DFT results

Formula, Symmetry, Method, Mixing enthalpy with respect to I-42m Ag2HgGeS4 and I-42m Ag2HgGeTe4 [meV per atom]
HgAg2GeTe2S2, C2, vdW-DF, 2.144